{"compound": "tetragonal Cu₂Sc₂Ba₃O₅Te₂", "space_group": "I4/mmm", "method": "LDA", "V/N [Å^3/atom]": 17.5}